Computed values

formula  case  functional  remark  initial-state oxygen 1s core-electron binding energy minus its mean value in the film without defects [eV]  initial-state chemical shift of the O 1s XPS binding energy from the same atom's defect-free value [eV]
non-crystalline InGaZnO4 formed by cooling at 3 kelvin per picosecond  O atom (bonded to 1 In, 1 Ga and 1 Zn; 2.73 Å from the defect) at an O vacancy (charge +2; the missing O was bonded to 1 In, 1 Ga and 2 Zn; nearest metals Zn at 1.8 Å, Zn at 1.8 Å, Ga at 2.7 Å, In at 3.0 Å and Zn at 3.0 Å)  r²SCAN  not checked against measurements; a learned potential made the glass; includes a lasting rearrangement of the glass; without the cell's charged background, about 0.2 eV higher per unit of positive charge; with the core hole its sign may differ  0.34  0.59